Computed values

Compound, Functional, Remark, Electronic reaction energy [eV], Reaction free energy with each gas at 1 bar (200 °C) [eV], Reaction free energy with each gas at 1 bar (300 °C) [eV], Reaction free energy with each gas at 1 bar (400 °C) [eV]
reaction Mo(CH2CHCH2)Cp(CO)2(g) + 14/3 O3(g) → Mo(s) + 6 CO2(g) + 4 CO(g) + 5 H2(g), optB88-vdW//rev-vdW-DF2, "this method missed its lab check, putting depositions too far uphill", -30.22, -37.07, -38.31, -39.56